DFT results

## Au2InSn (P4/mmm)
r2SCAN+rVV10 results
remark: doubtful
density of states within about 0.2 eV of the Fermi level: 0.317 states/eV per atom

## TaTiWMo (Pmmn), +3% [100] uniaxial strain
TPSS results
density of states within about 0.2 eV of the Fermi level: 0.990 states/eV per atom

## MoSnS4 (C2/m)
rev-vdW-DF2 results
density of states within about 0.2 eV of the Fermi level: 0.422 states/eV per atom

## Ga4Sb3As (P-43m), -2% [001] uniaxial strain
PBE+D3(BJ) results
density of states within about 0.2 eV of the Fermi level: 0.020 states/eV per atom

## Ti2PtNiSi4 (Pm), +1% biaxial strain in the (010) plane
PBE results
density of states within about 0.2 eV of the Fermi level: 0.602 states/eV per atom
energy relative to the unstrained cell: 1.738 meV/atom
mean in-plane stress, positive in tension: 1.956 GPa

## RuMoN2 (P3m1)
PBEsol results
density of states within about 0.2 eV of the Fermi level: 0.750 states/eV per atom
mean Fermi velocity: 2.083 10⁵ m/s

## Ta2PdS6, two-dimensional structure
PBE results
density of states within about 0.2 eV of the Fermi level: 0.128 states/eV per atom

## Ga3N2Sb (P3m1)
MS2 results
remark: doubtful: the k-mesh, or the interpolation on it, may be too coarse
density of states within about 0.2 eV of the Fermi level: 0.182 states/eV per atom